Simulation summary

When O26 Sn7 Ti6 (C2/c) is calculated with r²SCAN, on the structure from r²SCAN, of the electrons alone, at long wavelengths, the r2SCAN refractive index is 2.234 and the Δn (r2SCAN) is 0.018.